crystal, space group, method, result
Y2GeN2, "P4/nmm, #129", r²SCAN+rVV10, "spin polarisation of the current, negative for the minority spin 0.0 %; Fermi velocity 9.88 10⁵ m/s; lowest plasma frequency of any direction 3.26 eV; resistivity times mean free path 15.0 10⁻¹⁶ Ω m²; resistivity times mean free path, along the best axis 11.6 10⁻¹⁶ Ω m²; resistivity times mean free path, along the worst axis 36.7 10⁻¹⁶ Ω m²"
Sc4BI5, "C2/m, #12", r²SCAN+rVV10, "spin polarisation of the current, negative for the minority spin 0.0 %; root-mean-square Fermi velocity 2.55 10⁵ m/s; lowest plasma frequency of any direction 0.36 eV; resistivity times mean free path 46.1 10⁻¹⁶ Ω m²; resistivity times mean free path, along the best axis 18.8 10⁻¹⁶ Ω m²; resistivity times mean free path, along the worst axis 833.8 10⁻¹⁶ Ω m²"
Hf2Si, "I4/mcm, #140", DFT-r2SCAN, "spin polarisation of the current, negative for the minority spin 0.0 %"
KNa2NiGe3, "Cmcm, #63", r²SCAN+rVV10, "spin polarisation of the current, negative for the minority spin 0.0 %; root-mean-square Fermi velocity 5.71 10⁵ m/s; lowest plasma frequency of any direction 0.48 eV; resistivity times mean free path 39.9 10⁻¹⁶ Ω m²; resistivity times mean free path, along the best axis 13.7 10⁻¹⁶ Ω m²; highest plasma frequency 4.53 eV"
LiRuPdGe, "Pnma, #62", DFT-r2SCAN, "spin polarisation of the current, negative for the minority spin 0.0 %; lowest plasma frequency of any direction 4.26 eV; highest plasma frequency of any direction 4.97 eV; resistivity times mean free path 13.7 10⁻¹⁶ Ω m²; resistivity times mean free path, along the best axis 12.4 10⁻¹⁶ Ω m²; resistivity times mean free path, along the worst axis 14.6 10⁻¹⁶ Ω m²"
Y2IrI2, P63/mmc, r²SCAN+rVV10, "spin polarisation of the current, negative for the minority spin 0.0 %; root-mean-square Fermi velocity 3.71 10⁵ m/s; resistivity times mean free path 37.0 10⁻¹⁶ Ω m²; resistivity times mean free path, along the best axis 29.9 10⁻¹⁶ Ω m²; highest plasma frequency of any direction 2.73 eV"
LuScSb, "P4/nmm, #129", r²SCAN+rVV10, "spin polarisation of the current, negative for the minority spin 3 %; root-mean-square Fermi velocity 4.16 10⁵ m/s; lowest plasma frequency of any direction 1.79 eV; resistivity times mean free path 21.2 10⁻¹⁶ Ω m²; resistivity times mean free path, along the best axis 16.1 10⁻¹⁶ Ω m²; resistivity times mean free path, along the worst axis 59.7 10⁻¹⁶ Ω m²"
Ta3TeSe5, "Cm, #8", r²SCAN+rVV10, "spin polarisation of the current, negative for the minority spin 0.0 %; root-mean-square Fermi velocity 2.89 10⁵ m/s; lowest plasma frequency of any direction 0.96 eV; resistivity times mean free path 38.2 10⁻¹⁶ Ω m²; resistivity times mean free path, along the best axis 16.8 10⁻¹⁶ Ω m²; resistivity times mean free path, along the worst axis 124.4 10⁻¹⁶ Ω m²"
LuCoC, "P42/mmc, #131", r²SCAN+rVV10, "spin polarisation of the current, negative for the minority spin -17 %; root-mean-square Fermi velocity 3.13 10⁵ m/s; lowest plasma frequency of any direction 2.05 eV; resistivity times mean free path 24.5 10⁻¹⁶ Ω m²; resistivity times mean free path, along the best axis 22.3 10⁻¹⁶ Ω m²; resistivity times mean free path, along the worst axis 30.6 10⁻¹⁶ Ω m²"
La3NbSb5, "P63/mcm, #193", r²SCAN+rVV10, "spin polarisation of the current, negative for the minority spin 0.0 %; root-mean-square Fermi velocity 4.28 10⁵ m/s; lowest plasma frequency of any direction 2.01 eV; resistivity times mean free path 33.9 10⁻¹⁶ Ω m²; resistivity times mean free path, along the best axis 19.9 10⁻¹⁶ Ω m²; resistivity times mean free path, along the worst axis 52.3 10⁻¹⁶ Ω m²"
BaGaSn, "P63mc, #186", DFT-r2SCAN, "spin polarisation of the current, negative for the minority spin 0.0 %"
YRhSi2, "Immm, #71", DFT-r2SCAN, "spin polarisation of the current, negative for the minority spin 0.0 %; lowest plasma frequency of any direction 1.95 eV; highest plasma frequency of any direction 4.89 eV; resistivity times mean free path 24.7 10⁻¹⁶ Ω m²; resistivity times mean free path, along the best axis 11.7 10⁻¹⁶ Ω m²; resistivity times mean free path, along the worst axis 58.2 10⁻¹⁶ Ω m²"